compound & symmetry & method & result \\
\hline
ZnSnSbP & Cc & the study of doping limits (r2SCAN, against HSE06's band edges) & n-type doping limit below the CBM 0.15 eV; p-type doping limit relative to the valence band maximum -0.29 eV \\
Na2Pb(C2O4)2 & C2/c & the study of doping limits (r2SCAN, against HSE06's band edges) & n-type doping limit below the CBM 1.49 eV \\
SrCaSn & Pnma & the study of doping limits (r2SCAN+rVV10, against HSE06's band edges) & n-type doping limit below the CBM -0.781 eV; p-type doping limit relative to the valence band maximum -0.68 eV \\
TlSbTe2 & R-3m & the study of doping limits (r2SCAN+rVV10, against HSE06's band edges) & n-type doping limit below the CBM -0.01 eV; p-type doping limit relative to the valence band maximum -0.48 eV \\